First-principles data

Calculations on the aqueous reaction B(NH2)2(NHB(NH2)2) + H3PO4 → B(NH2)3 + P(O)(OH)2(OB(NH2)2) (purely implicit solvation in pure water, undissociated molecules at 1 M) with DLPNO-CCSD(T)/CBS//B3LYP-D4 plus ωB97M-V/SMD solvation (remark: checked against only a few measurements) yield a Gibbs free energy of reaction at 25 °C of -46.3 kJ mol⁻¹.
With r2SCAN+rVV10, we obtain for the reaction Si-N + H2 → Si-H + H-N of one molecule with one Si-N bond in glassy Hf₂Si₂O₅N₂ (at one 1.74 Å bond picked as typical, with the attacked Si bonded to 1 O and 3 N, and the leaving N to 2 Si and 1 Hf at angles of 91° and 138° to the bond) (remark: a learned potential made the glass; the attacked bond doesn't fully break) a zero-point vibrational energy correction to the reaction energy (isolated molecule and bare glass as reactants) of 0.26 eV.
Calculations on Bi on Si's site next to interstitial Si in diamond cubic Si (Fd-3m) (charge 0, spin 1/2, about Cs symmetry, nucleus: Si with 4 Si at 2.29 to 2.45 Å and 1 Bi at 3.06 Å, part of the defect, 3.06 Å from the atom with the most spin) with r2SCAN on HSE06 geometries (remark: the isotropic part lacks core polarization) yield an isotropic hyperfine constant a(²⁹Si) of -20.6 MHz and an anisotropic ²⁹Si hyperfine constant b (A∥ = a + 2b) of -8.03 MHz.
With RPBE//rev-vdW-DF2, we obtain for the reaction CH3OH* → CH3* + OH* on Ru(10-15) precovered with 2.4 Me-amd per nm² (1.69 nm² cell, Me-amd: N,N'-dimethylacetamidinate) a reverse E_a relative to isolated adsorbed products of 1.86 eV and an E_TS − E(gas-phase reactant) of 1.60 eV.
With rev-vdW-DF2//r2SCAN+rVV10, we obtain for the etch step (*GeH)(*Si)2Si(OH) + HBr(g) → (*GeH)(*Si)2SiBr + H2O(g) (HBr replacing OH) on dimer-reconstructed (100) face of Si₀.₅Ge₀.₅ with OH bound to each dimer's silicon atom and H to its germanium partner, alternating sides along the row (silicon atom with starting bonds of 1.66 Å to oxygen, 2.35 and 2.36 Å to silicon and 2.47 Å to germanium, losing the 1.66 Å bond, 1.22 nm² simulation cell) (remark: r2SCAN+rVV10 missed its lab check on barriers; one random arrangement of the alloy) an activation barrier relative to the adsorbed reactants of 0.55 eV, a ΔE‡ measured from the separated reactants of 0.10 eV and an energy barrier for the back reaction from the adsorbed product complex of 0.82 eV.
Calculations on CoCp2 adsorbed on fluorinated β-Ga2O3(010), with 2.9 terminal F and 8.7 bridging F per nm² (coverage 0.73 × 10¹⁴ cm⁻², molecular state) with r2SCAN+rVV10 (remark: the surface is metastable, as it has a lower form; a bond of the surface opens) yield a Q_Bader(adsorbate), net of 0.48 e, a ΔE_vac on adsorption of -1.65 eV and an unsigned net spin moment of the adsorbate by Hirshfeld population analysis of 0.85 μ_B.
Calculations on an In vacancy near the interface of HfO2 on In-terminated InAs(001) (6.7 Å into the InAs from interface 2, the lower cation-terminated (001) face of InAs against HfO2, at a site bonded to 4 As) with hybrid DFT (HSE06) (remark: one site in one model; one charge is only metastable; the defect moves or rebonds away from this site; this method missed its lab check) yield a vertical trap level above E_V of InAs, charge state 0 → +1 of 0.44 eV, a structural relaxation energy after vertical charging, q = 0 to q = +1 of 0.38 eV and a mass-weighted structural difference between the equilibrium geometries in charge states +1 and 0 of 9.3 amu^½ Å.
With PBEsol on HSE06 geometries, we obtain for the indium-cadmium pair (In_Ga–Cd_Ga) in hexagonal GaN (charge +1, spin 1, about C1 symmetry, nucleus: Ga with 4 N at 1.93 to 1.94 Å, 3.89 Å from the atom with the most spin) (remark: the isotropic part lacks core polarization) an isotropic hyperfine parameter a(⁶⁹Ga) of -23.0 MHz and a dipolar hyperfine coupling T(⁶⁹Ga) (A∥ = A_iso + 2T) of 0.70 MHz.
With PBEsol on HSE06 geometries, we obtain for the fluorine-calcium pair (F_O–Ca_Al) in α-Al₂O₃ (R3̄c) (charge +1, spin 1/2, about C1 symmetry, nucleus: Al with 6 O at 1.85 to 1.97 Å, 1.87 Å from the atom with the most spin) a ²⁷Al nuclear quadrupole coupling constant (NQCC) of 1.44 MHz and a local spin population from Voronoi analysis of -0.003 electrons.
With DFT (r2SCAN), we obtain for an extra Ir atom in OSG (SiCOH) with a methyl group on every Si (q = -1 e, Fermi level in mid-gap, arithmetic mean over the global-minimum sites of the cells) (remark: not checked against measurements; the glass is a bond-switching model) an E_sol vs. bulk Ir of 4.58 eV and a solution energy (atomic Ir reference) of -2.52 eV.
Calculations on diffusion of S along the Cu(111)–α-Al₂O₃(0001) coincidence boundary, Al₂O₃ being Al-terminated (domain-matched at 13:4 surface unit cells, 13.9° twist, Al₂O₃ carrying strains of -4.2% and -4.2%) with DFT (r2SCAN) (remark: this method missed its lab check; an idealized interface; the cell's two interfaces act on each other across the thin layer) yield an E(substitutional S) − E(most stable S state there) of 0.18 eV.
Calculations on C at a vacancy trap on the Si sublattice of NiSi (Pnma) with RPBE on rescaled r2SCAN geometries (remark: not checked against measurements) yield a log₁₀ c_v for 50% C trapping at 100 °C (c_v in vacancies per host atom) of -18.0, a log₁₀ c_v for 50% C trapping at 400 °C (c_v in vacancies per host atom) of -10.2 and a log₁₀ c_v for 50% C trapping at 800 °C (c_v in vacancies per host atom) of -6.6.